DFT results

With HSE06, we obtain for the (110) surface of Cs2KInCl6 [Fm-3m] (7.7 Å film) a computed electronic band gap of 4.97 eV.
With HSE06, we obtain for PdAg2GaF6 [P-1] a computed electronic band gap of 0.00 eV.
Calculations on ordered Mg0.5Cd0.5S0.5Se0.5 [Pm, No. 6] with HSE06 yield a computed electronic band gap of 2.49 eV.
With HSEsol, we obtain for a (010)-oriented surface of In5Al [Cmmm, No. 65] (13.2 Å film) a computed electronic band gap of 0.00 eV.
With HSE06, we obtain for ordered In0.75Ga0.25P0.25As0.75 [P3m1, No. 156] a computed electronic band gap of 0.52 eV.
Calculations on a (010)-oriented surface of BeZnS2 [Pmc2_1, No. 26] (6.3 Å film) with HSE06 yield a computed electronic band gap of 4.30 eV.
With HSE06@PBE, we obtain for a (0001)-oriented surface of α-Ga2O3 [R-3c, No. 167] (4.5 Å film) a computed electronic band gap of 4.01 eV. In the lab, bulk Ga2O3 (α, corundum, R-3c) shows a band gap of 5.1 eV.
With HISS, we obtain for a (11-20)-oriented surface of IrCo [P-6m2, No. 187] (4.0 Å film) a computed electronic band gap of 0.00 eV.